| crystal | symmetry | system | theory | calculated band gap [eV] |
|---|---|---|---|---|
| GeSi₂O₆ | No. 21 | -2.25% strain applied along the [001] axis | HSE06@PBE | 6.58 |
| lead zirconium titanium oxide (Pb₃ZrTi₂O₉) | No. 35 | P = 2.5 GPa | PBE | 2.17 |